Computed values

formula; space group; theory; result
tetragonal CaCuSF; P4/nmm; r2SCAN+rVV10; net magnetic moment μ 0.00 μB/atom
orthorhombic ScTeS; Cmcm; r2SCAN+rVV10; ΔEf -1.54 eV/atom
rhombohedral PbCdF₆; R-3; HSE; calculated band gap 4.30 eV
SrZn2N2; P-3m1; r2SCANh; net magnetic moment μ 0.00 μB/atom